amorphous InGaZnO4, O atom (bonded to 1 Ga and 3 Zn; 3.55 Å from the defect) at an O vacancy holding two H (charge +2; as one H on metal and a hydroxyl; the missing O was bonded to 3 In and 1 Ga; nearest metals In at 2.1 Å, In at 2.2 Å, Ga at 2.3 Å, In at 2.4 Å and Ga at 3.4 Å)
functional: r²SCAN
remark: such values missed their lab check; a learned potential made the glass
¹⁷O NMR quadrupolar coupling parameter C_Q: 3.99 MHz
quadrupolar asymmetry parameter η_Q: 0.70

amorphous oxide of In and Zn in the atomic ratio 2:1, O atom (bonded to 4 In; 3.03 Å from the defect) at an O vacancy holding two H (charge +2; as one H on metal and a hydroxyl; the missing O was bonded to 4 In; nearest metals In at 2.1 Å, In at 2.2 Å, In at 2.7 Å, In at 3.1 Å and In at 3.5 Å)
functional: HSE06 on r²SCAN geometries
remark: such values missed their lab check; a learned potential made the glass; the sign means little, as η is near 1
¹⁷O NMR quadrupolar coupling parameter C_Q: -1.47 MHz

amorphous In-Ga-Zn-O (In:Ga:Zn = 2:1:1), O atom (bonded to 1 In, 1 Ga and 1 Zn at 1.81 to 2.09 Å), defect-free, quenched sample 2
functional: HSE06 on r²SCAN geometries
remark: such values missed their lab check; a learned potential made the glass
¹⁷O NMR quadrupolar coupling parameter C_Q: 6.10 MHz

amorphous In-Ga-Zn-O (In:Ga:Zn = 1:1:4), O atom (bonded to 1 In and 3 Zn; 3.12 Å from the defect) at an O vacancy (charge 0; the missing O was bonded to 4 Zn; nearest metals Zn at 1.5 Å, Zn at 1.8 Å, Zn at 1.9 Å, Zn at 2.8 Å and Zn at 3.3 Å)
functional: LAK on r²SCAN geometries
remark: such values missed their lab check; a learned potential made the glass; the sign means little, as η is near 1
¹⁷O NMR quadrupolar coupling parameter C_Q: -3.79 MHz

amorphous In-Ga-Zn-O (In:Ga:Zn = 2:1:3), O atom (bonded to 2 In and 1 Zn at 1.89 to 2.12 Å), defect-free, quenched sample 1
functional: LAK on r²SCAN geometries
remark: such values missed their lab check; a learned potential made the glass
¹⁷O NMR quadrupolar coupling parameter C_Q: 3.51 MHz

amorphous oxide of Ga and Zn in the atomic ratio 1:5, O atom (bonded to 4 Zn; 3.74 Å from the defect) at an O vacancy (charge +2; the missing O was bonded to 4 Zn; nearest metals Zn at 2.4 Å, Zn at 2.5 Å, Zn at 2.5 Å, Zn at 2.7 Å and Zn at 3.6 Å)
functional: LAK on r²SCAN geometries
remark: such values missed their lab check; a learned potential made the glass
¹⁷O NMR quadrupolar coupling parameter C_Q: 2.66 MHz

amorphous In-Ga-Zn-O (In:Ga:Zn = 1:3:2), O atom (bonded to 1 In, 1 Ga and 1 Zn; 3.00 Å from the defect) at an O vacancy (charge +2; the missing O was bonded to 1 In, 1 Ga and 1 Zn; nearest metals In at 2.4 Å, Zn at 2.4 Å, Ga at 3.2 Å, Ga at 3.3 Å and In at 3.4 Å)
functional: HSE06 on r²SCAN geometries
remark: such values missed their lab check; a learned potential made the glass; includes a lasting rearrangement of the glass
¹⁷O NMR quadrupolar coupling parameter C_Q: 6.43 MHz

amorphous oxide of In and Zn in the atomic ratio 1:3, O atom (of a hydroxyl; neighbours Zn at 1.95 Å (which has 4 O), Zn at 1.98 Å (4 O), In at 2.28 Å (4 O); H at 1.030 Å; 1.03 Å from the defect) at interstitial H (charge -1; as a hydroxyl; nearest metals Zn at 2.3 Å, Zn at 2.3 Å, Zn at 2.4 Å, Zn at 2.5 Å and Zn at 2.7 Å)
functional: LAK on r²SCAN geometries
remark: such values missed their lab check; a learned potential made the glass; it may ionize in a larger cell; metals trap two of the electrons, and in HSE06 such forms are almost never as stable as charge +1; includes a lasting rearrangement of the glass
¹⁷O NMR quadrupolar coupling parameter C_Q: -3.59 MHz
quadrupolar asymmetry parameter η_Q: 0.04

amorphous oxide of In and Ga in the atomic ratio 1:1, O atom (bonded to 2 In and 2 Ga; 2.88 Å from the defect) at an O vacancy (charge 0; the missing O was bonded to 3 In; nearest metals In at 1.7 Å, In at 1.9 Å, In at 2.6 Å, Ga at 3.4 Å and Ga at 3.5 Å)
functional: LAK on r²SCAN geometries
remark: such values missed their lab check; a learned potential made the glass
¹⁷O NMR quadrupolar coupling parameter C_Q: 3.02 MHz

amorphous In-Ga-Zn-O (In:Ga:Zn = 5:1:3), O atom (bonded to 2 In and 3 Zn; 2.93 Å from the defect) at an O vacancy holding two H (charge +2; as one H on metal and a hydroxyl; the missing O was bonded to 3 In and 1 Zn; nearest metals In at 2.0 Å, In at 2.5 Å, In at 2.6 Å, Zn at 2.6 Å and In at 3.6 Å)
functional: r²SCAN
remark: such values missed their lab check; a learned potential made the glass
¹⁷O NMR quadrupolar coupling parameter C_Q: -1.31 MHz
quadrupolar asymmetry parameter η_Q: 0.47

amorphous Ga2O3, O atom (bonded to 3 Ga at 1.82 to 1.92 Å), defect-free, quenched sample 1
functional: r²SCAN with semicore states
remark: such values missed their lab check; a learned potential made the glass
¹⁷O NMR quadrupolar coupling parameter C_Q: 5.41 MHz

amorphous In2O3, O atom (of a hydroxyl; neighbours In at 2.25 Å (which has 5 O), In at 2.30 Å (6 O), In at 2.35 Å (6 O); H at 0.996 Å; 1.0 Å from the defect) at interstitial H (charge +1; as a hydroxyl; nearest metals In at 2.6 Å, In at 2.6 Å, In at 2.9 Å, In at 3.0 Å and In at 3.2 Å)
functional: HSE06 on r²SCAN geometries
remark: such values missed their lab check; a learned potential made the glass
¹⁷O NMR quadrupolar coupling parameter C_Q: -4.75 MHz
quadrupolar asymmetry parameter η_Q: 0.68

amorphous oxide of Ga and Zn in the atomic ratio 5:1, O atom (bonded to 2 Ga and 1 Zn; 3.12 Å from the defect) at interstitial H (charge +1; as a hydroxyl; nearest metals Zn at 2.4 Å, Ga at 2.6 Å, Ga at 2.6 Å, Zn at 2.8 Å and Zn at 2.8 Å)
functional: LAK on r²SCAN geometries
remark: such values missed their lab check; a learned potential made the glass
¹⁷O NMR quadrupolar coupling parameter C_Q: 5.49 MHz

amorphous In-Ga-Zn-O (In:Ga:Zn = 2:3:1), O atom (bonded to 2 In, 1 Ga and 1 Zn; 2.82 Å from the defect) at interstitial H (charge +1; as a hydroxyl; nearest metals Ga at 2.4 Å, In at 2.6 Å, In at 2.9 Å, Zn at 3.0 Å and Ga at 3.1 Å)
functional: r²SCAN
remark: such values missed their lab check; a learned potential made the glass; includes a lasting rearrangement of the glass
¹⁷O NMR quadrupolar coupling parameter C_Q: 1.89 MHz
quadrupolar asymmetry parameter η_Q: 0.53

amorphous In-Ga-Zn-O (In:Ga:Zn = 1:1:2), O atom (bonded to 1 Ga and 3 Zn; 2.96 Å from the defect) at interstitial H (charge +1; as a hydroxyl; nearest metals In at 2.5 Å, In at 2.6 Å, Zn at 2.7 Å, In at 2.8 Å and Zn at 2.8 Å)
functional: LAK on r²SCAN geometries
remark: such values missed their lab check; a learned potential made the glass
¹⁷O NMR quadrupolar coupling parameter C_Q: 2.01 MHz

amorphous In-Ga-Zn-O (In:Ga:Zn = 1:2:1), O atom (bonded to 1 In and 2 Ga; 3.95 Å from the defect) at an O vacancy holding one H (charge -1; as H on metal; the missing O was bonded to 1 Ga and 3 Zn; nearest metals Zn at 1.7 Å, Zn at 1.8 Å, Zn at 2.3 Å, Ga at 2.8 Å and In at 3.5 Å)
functional: HSE06 on r²SCAN geometries
remark: such values missed their lab check; a learned potential made the glass; metals trap two of the electrons, and in HSE06 such forms are almost never as stable as charge +1
¹⁷O NMR quadrupolar coupling parameter C_Q: 6.01 MHz